bismuth antimonide (BiSb) (R3m) by DFT-LDA → lowest optical phonon frequency at Γ (imaginary shown as negative) 84.60 cm⁻¹